## isolated slab of 6 cation layers cleaved from bulk rutile GeO$_2$ (P42/mnm) along the (110) plane, 2×1 cell, bare, doped with 2 Sc for Ge and 1 O vacancy per 36 Å² cell, dopants in the outermost cation layer
r²SCAN on r²SCAN+rVV10 geometries results
remark: the same calculation in r2SCAN+rVV10 missed its lab check
dopant segregation energy referenced to the mid-film site, negative when segregation is favored: -1.356 eV per Sc